Relaxed structures from a DFT study of the etch step COF2(g) → CO (on 1 C) + 2 F (each on 1 Si) (COF2 breaking its C-F bond) on bare 4H-SiC(11-20)

They can include metastable forms and reference structures, such as a clean host or a free molecule. Learned potentials proposed many of the starting structures, and made any amorphous part.

A slab (C57F2OSi56), relaxed in r2SCAN+rVV10 with the first 48 atoms held:
116
Lattice="10.6518 0 0 0 10.0683 0 0 0 25" pbc="T T F"
C 5.323 3.176 6
C 10.648 3.176 6
C 0.009 8.21 6
C 5.334 8.21 6
C 3.58 0.685 6.093
C 8.906 0.686 6.093
C 1.751 5.72 6.093
C 7.077 5.72 6.093
Si 0.177 4.915 6.233
Si 5.503 4.915 6.233
Si 5.154 9.95 6.233
Si 10.48 9.95 6.233
Si 3.742 2.418 6.278
Si 9.068 2.418 6.278
Si 1.589 7.452 6.278
Si 6.915 7.453 6.278
Si 2.654 0.008 7.533
Si 7.98 0.009 7.532
C 0.896 0.635 7.545
C 6.222 0.635 7.545
Si 0.884 2.519 7.497
Si 6.21 2.519 7.497
Si 2.677 5.043 7.533
Si 8.003 5.043 7.533
C 4.435 5.669 7.545
C 9.761 5.669 7.545
Si 4.447 7.553 7.497
Si 9.773 7.553 7.497
C 2.646 3.164 7.559
C 7.971 3.164 7.558
C 2.685 8.198 7.559
C 8.011 8.198 7.559
C 3.536 0.614 9.109
C 8.862 0.615 9.109
Si 3.553 2.506 9.117
Si 8.879 2.507 9.117
C 0.009 3.133 9.095
C 5.335 3.133 9.095
Si 0.018 5.021 9.114
Si 5.344 5.021 9.114
C 1.795 5.648 9.109
C 7.121 5.649 9.109
Si 1.778 7.54 9.117
Si 7.104 7.542 9.118
C 5.322 8.167 9.095
C 10.648 8.167 9.095
Si 5.313 10.055 9.114
Si 10.639 10.055 9.114
C 0.891 0.62 10.638
C 6.21 0.616 10.646
Si 0.885 2.518 10.642
Si 6.206 2.514 10.646
C 2.661 3.143 10.646
C 7.984 3.143 10.642
Si 2.669 5.031 10.648
Si 7.993 5.031 10.646
C 9.775 5.647 10.647
C 4.444 5.651 10.646
Si 9.77 7.536 10.633
C 7.994 8.176 10.644
Si 2.666 10.063 10.646
Si 7.985 10.062 10.64
Si 4.448 7.544 10.651
C 2.672 8.177 10.652
C 3.535 0.613 12.183
C 8.869 0.616 12.174
Si 3.551 2.51 12.179
Si 8.88 2.512 12.167
C 0.011 3.13 12.186
C 5.331 3.135 12.194
Si 0.015 5.02 12.197
Si 5.339 5.027 12.185
C 1.795 5.646 12.186
C 7.115 5.646 12.175
Si 1.8 7.53 12.189
Si 7.089 7.535 12.173
C 0.024 8.176 12.187
C 5.308 8.167 12.209
Si 5.312 10.053 12.18
Si 10.639 10.062 12.15
Si 9.724 7.507 13.648
C 0.909 0.625 13.718
C 6.224 0.635 13.739
C 2.643 3.161 13.744
C 7.971 3.159 13.718
C 9.77 5.651 13.741
C 8.008 8.186 13.687
Si 7.971 10.061 13.73
Si 2.677 0.011 13.767
Si 0.872 2.54 13.793
Si 6.21 2.518 13.789
Si 2.666 5.048 13.77
Si 7.997 5.044 13.761
C 4.426 5.671 13.764
C 2.671 8.204 13.776
Si 4.487 7.554 13.852
Si 10.461 0.022 15.015
Si 3.754 2.412 15.017
Si 9.059 2.438 15.011
Si 5.528 4.921 15.054
Si 1.639 7.434 15.101
Si 5.186 9.938 15.076
C 3.598 0.674 15.202
C 8.862 0.692 15.209
C 1.685 5.716 15.166
C 7.089 5.701 15.193
Si 7.09 7.476 15.153
C 5.33 3.173 15.282
C 10.646 3.153 15.275
Si 0.039 4.953 15.283
C 5.441 8.211 15.316
C 10.555 8.235 15.324
O 8.396 7.91 16.446
C 9.632 7.998 16.439
F 9.949 5.549 16.584
F 10.183 8.027 17.632

A slab (C57F2OSi56), relaxed in r2SCAN+rVV10 with the first 48 atoms held:
116
Lattice="10.6518 0 0 0 10.0683 0 0 0 25" pbc="T T F"
C 5.323 3.176 6
C 10.648 3.176 6
C 0.009 8.21 6
C 5.334 8.21 6
C 3.58 0.685 6.093
C 8.906 0.686 6.093
C 1.751 5.72 6.093
C 7.077 5.72 6.093
Si 0.177 4.915 6.233
Si 5.503 4.915 6.233
Si 5.154 9.95 6.233
Si 10.48 9.95 6.233
Si 3.742 2.418 6.278
Si 9.068 2.418 6.278
Si 1.589 7.452 6.278
Si 6.915 7.453 6.278
Si 2.654 0.008 7.533
Si 7.98 0.009 7.532
C 0.896 0.635 7.545
C 6.222 0.635 7.545
Si 0.884 2.519 7.497
Si 6.21 2.519 7.497
Si 2.677 5.043 7.533
Si 8.003 5.043 7.533
C 4.435 5.669 7.545
C 9.761 5.669 7.545
Si 4.447 7.553 7.497
Si 9.773 7.553 7.497
C 2.646 3.164 7.559
C 7.971 3.164 7.558
C 2.685 8.198 7.559
C 8.011 8.198 7.559
C 3.536 0.614 9.109
C 8.862 0.615 9.109
Si 3.553 2.506 9.117
Si 8.879 2.507 9.117
C 0.009 3.133 9.095
C 5.335 3.133 9.095
Si 0.018 5.021 9.114
Si 5.344 5.021 9.114
C 1.795 5.648 9.109
C 7.121 5.649 9.109
Si 1.778 7.54 9.117
Si 7.104 7.542 9.118
C 5.322 8.167 9.095
C 10.648 8.167 9.095
Si 5.313 10.055 9.114
Si 10.639 10.055 9.114
C 0.886 0.617 10.645
C 6.212 0.617 10.646
Si 0.882 2.512 10.645
Si 6.209 2.512 10.644
C 2.659 3.143 10.645
C 7.985 3.144 10.646
Si 2.668 5.03 10.645
Si 7.994 5.031 10.645
C 4.445 5.652 10.645
C 9.771 5.651 10.645
Si 4.448 7.547 10.645
Si 9.775 7.546 10.645
C 2.672 8.177 10.645
C 7.998 8.178 10.645
Si 2.663 10.064 10.645
Si 7.989 10.065 10.645
C 3.537 0.614 12.18
C 8.862 0.614 12.181
Si 3.553 2.506 12.172
Si 8.879 2.506 12.174
C 0.009 3.133 12.195
C 5.334 3.134 12.193
Si 0.018 5.021 12.177
Si 5.344 5.022 12.175
C 1.794 5.649 12.181
C 7.121 5.648 12.182
Si 1.778 7.541 12.174
Si 7.104 7.541 12.174
C 5.323 8.168 12.195
C 10.648 8.167 12.195
Si 5.313 10.056 12.177
Si 10.639 10.055 12.176
C 0.899 0.635 13.745
C 6.222 0.635 13.75
C 2.646 3.165 13.73
C 7.971 3.163 13.735
C 4.434 5.67 13.744
C 9.76 5.669 13.747
C 2.686 8.198 13.733
C 8.011 8.197 13.734
Si 2.656 0.01 13.758
Si 7.982 0.008 13.759
Si 0.884 2.519 13.793
Si 6.209 2.519 13.786
Si 2.676 5.044 13.757
Si 8.002 5.042 13.76
Si 4.448 7.554 13.794
Si 9.773 7.553 13.795
Si 3.736 2.419 15.013
Si 9.072 2.416 15.012
Si 1.59 7.453 15.014
Si 6.915 7.453 15.016
Si 0.177 4.916 15.059
Si 5.499 4.921 15.055
Si 5.154 9.949 15.062
Si 10.482 9.949 15.057
C 3.583 0.688 15.196
C 8.91 0.684 15.195
C 1.751 5.72 15.196
C 7.074 5.72 15.199
C 5.32 3.178 15.288
C 10.649 3.176 15.29
C 0.01 8.21 15.289
C 5.334 8.21 15.292
F 6.286 1.129 17.4
F 7.431 2.928 17.514
C 6.253 2.4 17.796
O 5.392 2.905 18.406

A slab (C57F2OSi56), relaxed in r2SCAN+rVV10 with the first 48 atoms held:
116
Lattice="10.6518 0 0 0 10.0683 0 0 0 25" pbc="T T F"
C 5.323 3.176 6
C 10.648 3.176 6
C 0.009 8.21 6
C 5.334 8.21 6
C 3.58 0.685 6.093
C 8.906 0.686 6.093
C 1.751 5.72 6.093
C 7.077 5.72 6.093
Si 0.177 4.915 6.233
Si 5.503 4.915 6.233
Si 5.154 9.95 6.233
Si 10.48 9.95 6.233
Si 3.742 2.418 6.278
Si 9.068 2.418 6.278
Si 1.589 7.452 6.278
Si 6.915 7.453 6.278
Si 2.654 0.008 7.533
Si 7.98 0.009 7.532
C 0.896 0.635 7.545
C 6.222 0.635 7.545
Si 0.884 2.519 7.497
Si 6.21 2.519 7.497
Si 2.677 5.043 7.533
Si 8.003 5.043 7.533
C 4.435 5.669 7.545
C 9.761 5.669 7.545
Si 4.447 7.553 7.497
Si 9.773 7.553 7.497
C 2.646 3.164 7.559
C 7.971 3.164 7.558
C 2.685 8.198 7.559
C 8.011 8.198 7.559
C 3.536 0.614 9.109
C 8.862 0.615 9.109
Si 3.553 2.506 9.117
Si 8.879 2.507 9.117
C 0.009 3.133 9.095
C 5.335 3.133 9.095
Si 0.018 5.021 9.114
Si 5.344 5.021 9.114
C 1.795 5.648 9.109
C 7.121 5.649 9.109
Si 1.778 7.54 9.117
Si 7.104 7.542 9.118
C 5.322 8.167 9.095
C 10.648 8.167 9.095
Si 5.313 10.055 9.114
Si 10.639 10.055 9.114
C 0.883 0.615 10.65
C 6.213 0.617 10.642
Si 0.88 2.508 10.646
Si 6.21 2.514 10.641
C 2.659 3.141 10.648
C 7.985 3.143 10.643
Si 2.667 5.029 10.643
Si 7.996 5.029 10.643
C 4.443 5.652 10.643
C 9.771 5.651 10.641
Si 4.446 7.545 10.643
Si 9.776 7.548 10.645
C 7.996 8.178 10.642
Si 2.655 10.065 10.648
Si 7.995 10.063 10.645
C 2.672 8.179 10.651
C 3.545 0.618 12.208
C 8.866 0.614 12.176
Si 3.549 2.519 12.182
Si 8.88 2.504 12.174
C 0.008 3.128 12.19
C 5.33 3.136 12.187
Si 0.013 5.016 12.174
Si 5.345 5.024 12.17
C 1.792 5.648 12.176
C 7.119 5.647 12.177
Si 1.767 7.538 12.175
Si 7.107 7.539 12.17
C 5.32 8.164 12.198
C 10.647 8.17 12.186
Si 5.317 10.048 12.161
Si 10.647 10.059 12.205
C 6.223 0.647 13.719
C 2.635 3.166 13.73
C 7.967 3.157 13.723
Si 8.013 5.032 13.746
C 4.433 5.667 13.746
C 9.758 5.67 13.728
C 8.01 8.2 13.715
Si 2.606 10.048 13.708
Si 8.011 0.014 13.761
C 0.883 0.62 13.771
Si 0.865 2.506 13.799
Si 6.212 2.532 13.774
Si 2.663 5.05 13.753
Si 4.44 7.544 13.792
Si 9.778 7.557 13.787
C 2.678 8.188 13.758
Si 9.046 2.399 15.029
Si 0.165 4.912 15.049
Si 5.514 4.918 15.05
Si 1.538 7.432 15.032
Si 6.956 7.442 15.01
Si 5.262 9.897 15.011
Si 3.678 2.569 15.1
C 3.636 0.666 15.22
C 8.909 0.669 15.187
C 1.751 5.699 15.2
C 7.088 5.712 15.19
C 5.327 3.176 15.268
C 10.621 3.184 15.266
C 5.357 8.187 15.301
C 10.623 8.191 15.27
Si 10.561 9.993 15.298
C 3.146 0.976 16.525
F 0.735 0.432 16.588
O 2.916 2.212 16.714
F 3.106 0.183 17.544
